Task: estimate the DFT-LDA result for a neutral vacant P site (Va(P)) (site 1 of 2) in Al3PAs2 (P3m1) (36-atom cell).
Answer: mean outward relaxation of the nearest neighbours around the defect -0.189 Å and max. displacement of host atoms 0.394 Å

Q: What does revPBE give for the ordered Cs0.25Rb0.75 (110) surface (Fm-3m) (4.0 Å film)?
A: The work function Φ is 1.92 eV.

Q: What does SevenNet-0 (machine-learned potential) give for Ta3Sb (Pm-3n)?
A: The Hill-averaged shear modulus GH is 78.60 GPa, the Young's modulus (Voigt–Reuss–Hill average) is 210.6 GPa, the stiffness matrix element C11 is 327.4 GPa, the stiffness matrix element C12 is 164.6 GPa, the stiffness matrix element C44 is 76.81 GPa and the ν (Hill average) is 0.340.

Task: estimate the GGA-PBEsol result for the (010) surface of Ta3WMo2 (Amm2) (8.0 Å film).
Answer: surface energy σ 3.55 J/m^2